According to PBEsol, CrSi2 (space group P6222) (C40 structure, in shear on (11-21) along [1-100], other stresses relaxed) (remark: not checked against measurements) has an engineering shear strain at the peak stress of 21 %. At the RPBE level, orthorhombic Si2N2O (space group #36) (sinoite structure, axes c < b < a, shear on (001) along [010], other stresses relaxed) (remark: not checked against measurements) shows an engineering shear strain at the peak stress of 21.9 %. According to PBEsol, trigonal Si3N4 (space group #159) (α-Si3N4 structure type, shear on the (0001) plane along [-12-10], all other stress components relaxed) (remark: not checked against measurements; the indices depend on the axes' setting, which may be turned 180° about c from the usual one; the crystal gives way abruptly) has an engineering shear strain at the peak stress of 29.8 %. At the rev-vdW-DF2 level, hexagonal molybdenum sulfide MoS2 (space group #194) (polytype 2H, shear plane (0001), shear direction [1-100], other σij = 0) (remark: not checked against measurements) shows an engineering shear strain at the peak stress of 5.2 %. According to RPBE, cubic beryllium selenide BeSe (space group #216) (under (111)[11-2] shear, all other stress components relaxed) (remark: not checked against measurements; another distortion may set in much earlier) has an engineering shear strain at the peak stress of 43.8 %. According to r2SCAN, In (space group I4/mmm) (body-centred tetragonal structure, in shear on (011) along [100], other stresses relaxed) (remark: not checked against measurements; in r2SCAN the structure is unstable, or nearly so, even before it's strained; so low a stress is rough, and there may be a later peak; the functionals may not fail in the same way; earlier instabilities weren't tested; the crystal gives way abruptly) has an engineering shear strain at the peak stress of 7.4 %. According to r2SCAN, WC (space group P-6m2) (WC-type structure, in shear on (0001) along [2-1-10], other stresses relaxed) (remark: not checked against measurements; in r2SCAN an instability sets in before the peak) has an engineering shear strain at the peak stress of 24.5 %.